## Li6 O8 Sb1 V1 [P2]
B1WC results
remark: doubtful: it includes the strain energy of another functional's geometry
mixing enthalpy with respect to P2/c Li3VO4 and P2/c Li3SbO4: 7.307 meV atom⁻¹